Calculated properties

Ge, phosphorus substitutional next to an indium substitutional (P_Ge–In_Ge), at the measured lattice, charge 0, atom: Ge with 1 P at 2.39 Å and 3 Ge at 2.45 to 2.47 Å, 2.4 Å from the defect; HSE06 ΔSCF on r2SCAN geometries (remark: such values missed their lab check; one k-point can split like atoms by about 0.3 eV); Ge 2p core-level shift (CLS) referenced to the ideal bulk crystal 0.39 eV